Simulation summary

wurtzite GaN with Be on 2.08% of the cation sites and O on 2.08% of the anion sites, stress-free, one quasi-random Ga47BeN47O cell, uniform polarization reversal through the layered hexagonal structure | HSE06 on r2SCAN+rVV10 geometries (remark: not checked against measurements) | polarization switching barrier 477.4 meV per formula unit
wurtzite AlN with Sc on 25% of the cation sites, with the dopants confined to every second basal plane, stress-free, Al36Sc12N48 cell, uniform polarization reversal through the layered hexagonal structure | DFT-PBEsol (remark: not checked against measurements) | polarization switching barrier 101.4 meV per formula unit | E_reversed − E_initial (dopants fixed in place) -0.1 meV per formula unit
ZrO2 (Pca2₁) doped with Ti at 6.25% of the cation sublattice, film orientation (111), +2% biaxial strain, single quasi-random Zr30Ti2O64 supercell, lowest unconstrained path located for switching 32 formula units | HSE06 on r2SCAN+rVV10 geometries (remark: not checked against measurements) | polarization switching barrier 11.2 meV per formula unit
polar orthorhombic (Pca21) HfO2 with Ca on 3.12% of the cation sites and compensating vacancies on 1.56% of the O sites, (001) film at -3% biaxial strain, one quasi-random Hf31CaO63 cell, uniform polarization reversal with the polar and spacer layers swapping roles | DFT-PBEsol (remark: not checked against measurements) | polarization switching barrier 77.2 meV per formula unit | E_reversed − E_initial (dopants fixed in place) 26.4 meV per formula unit | spontaneous polarization Ps (half the switched charge along c) 58.6 μC cm⁻²
polar orthorhombic (Pca21) ZrO2 with Sn on 25% of the cation sites, stress-free, one quasi-random Zr24Sn8O64 cell, lowest unconstrained path found for polarization reversal in 32 formula units | r2SCAN+rVV10 (remark: not checked against measurements; its saddle is one of uniform reversal) | polarization switching barrier 14.6 meV per formula unit
polar orthorhombic (Pca21) Hf0.5Zr0.5O2 with Gd on 6.25% of the cation sites and compensating vacancies on 1.56% of the O sites, (111) film at +1% biaxial strain, one quasi-random Hf15Zr15Gd2O63 cell, lowest unconstrained path found for polarization reversal in 32 formula units | HSE06 on r2SCAN+rVV10 geometries (remark: not checked against measurements) | polarization switching barrier 30.4 meV per formula unit
polar orthorhombic (Pca21) HfO2 with La on 6.25% of the cation sites, Sc on 6.25% of the cation sites and compensating vacancies on 3.12% of the O sites, stress-free, one quasi-random Hf28La2Sc2O62 cell, lowest unconstrained path found for polarization reversal in 32 formula units | DFT (LDA) (remark: not checked against measurements) | polarization switching barrier 38.9 meV per formula unit
wurtzite GaN doped with 16.7% B on the cation sites, (0001) film with εxx = εyy = +3% in the film plane, one Ga40B8N48 SQS supercell, all dipoles reversed together via the layered hexagonal structure | DFT (r2SCAN) (remark: not checked against measurements) | polarization switching barrier 357.0 meV per formula unit | E_reversed − E_initial (dopants fixed in place) 7.9 meV per formula unit